Simulation summary

La2Ir4NiGe3 (space group P-4m2), substitutional platinum impurity at the iridium site (Pt(Ir)) (site 2 of 3), 1 out of 12 / DFT-PBEsol / ΔE_sub -0.3 eV
Ca2Rh3Pt (space group R-3m), substitutional silver impurity at the rhodium site (Ag(Rh)), 1 out of 12 / DFT-PBEsol / ΔE_sub 0.1 eV
rocksalt tin selenide (space group Fm-3m), substitutional lithium impurity at the tin site (Li(Sn)), 1 out of 16 / DFT-HSE06 (remark: doubtful: it includes the strain energy of another functional's geometry) / ΔE_sub -1.4 eV
TiS (space group P63/mmc), F substituting for S, 1 in 18 / PET-MAD-S 1.6 (machine-learned potential) / ΔE_sub -0.5 eV
In3Al3P2As4 (space group P3m1), substitutional germanium impurity at the phosphorus site (Ge(P)) (next to 4 Al), 1 out of 6 / DFT-HSE06 (remark: doubtful: it includes the strain energy of another functional's geometry) / ΔE_sub 2.2 eV
Ga7Te10 (space group R32, rhombohedral), gold substitutional on tellurium (site 2 of 5), 1 of 20 replaced / MACE-MPA-0 (machine-learned potential) / ΔE_sub 0.8 eV
TaNb4Cu4Si4 (space group I4/m), substitutional silver impurity at the copper site (Ag(Cu)), 1 out of 8 / DFT-r2SCAN / ΔE_sub 1.1 eV
Ba4AgIn (space group P4/mmm), Cu substituting for Ag, 1 in 4 / DFT-HSE06 / ΔE_sub 0.6 eV
orthorhombic barium disilicide (space group Pnma), substitutional iron impurity at the silicon site (Fe(Si)) (site 1 of 3), 1 out of 32 / DFT-r2SCAN / ΔE_sub 2.7 eV
NbRhSi (space group Pnma), substitutional gold impurity at the rhodium site (Au(Rh)), 1 out of 8 / DFT-HSE06 (remark: doubtful: it includes the strain energy of another functional's geometry) / ΔE_sub 2.2 eV
MgGa2SnAs4 (space group I-42m), substitutional cadmium impurity at the gallium site (Cd(Ga)), 1 out of 10 / BLYP (remark: doubtful: it includes the strain energy of another functional's geometry) / ΔE_sub 0.8 eV
Rb4AuI2Cl (space group P2/m), substitutional sulfur impurity at the chlorine site (S(Cl)), 1 out of 4 / SevenNet-l3i5+D3(BJ) (machine-learned potential) / ΔE_sub 2.6 eV
Ta2WVS8 (space group P3m1), substitutional arsenic impurity at the sulfur site (As(S)) (site 6 of 8), 1 out of 24 / SevenNet-0 (machine-learned potential) (remark: doubtful: it includes the strain energy of another functional's geometry) / ΔE_sub 1.2 eV
alpha-TiAu, substitutional molybdenum impurity at the titanium site (Mo(Ti)), 1 out of 16 / DFT-r2SCAN / ΔE_sub 1.3 eV
Pt3Ge2 (space group Cmcm), Sc substituting for Ge (7-fold site), 1 in 12 / DFT-PBEsol / ΔE_sub -0.9 eV
RbK3Cu2As2 (space group Pm), substitutional silver impurity at the copper site (Ag(Cu)), 1 out of 8 / DFT-PBEsol / ΔE_sub -0.2 eV
Ag5PO4Se (space group P4/nmm), Sn substituting for P, 1 in 4 / DFT-PBEsol / ΔE_sub 5.0 eV
RhCu2 (space group P-3m1), Fe substituting for Rh, 1 in 9 / vdW-DF (remark: doubtful: it includes the strain energy of another functional's geometry) / ΔE_sub -0.2 eV
2H-niobium diselenide, substitutional magnesium impurity at the niobium site (Mg(Nb)), 1 out of 8 / PET-OMAD-S (machine-learned potential) (remark: doubtful: it includes the strain energy of another functional's geometry) / ΔE_sub 1.8 eV
NiAs-type AuSn, substitutional titanium impurity at the tin site (Ti(Sn)), 1 out of 16 / DFT-r2SCAN (remark: doubtful) / ΔE_sub 0.4 eV
Ba2LaCu3O7 (La-123) (space group P4mm), substitutional chlorine impurity at the oxygen site (Cl(O)) (site 3 of 4), 1 out of 28 / r2SCAN+D4 (remark: doubtful) / ΔE_sub 1.5 eV
NaBa4B3N6 (space group Im-3m), substitutional oxygen impurity at the nitrogen site (O(N)), 1 out of 12 / r2SCAN+D4 / ΔE_sub -1.4 eV
Sr3Cu4As4 (space group P-3m1), Ba substituting for Sr (site 2 of 2), 1 in 9 / DFT-HSE06 / ΔE_sub 0.2 eV
MgLa2GeO6 (space group R-3), Ir substituting for Mg, 1 in 4 / DFT-r2SCAN / ΔE_sub 8.1 eV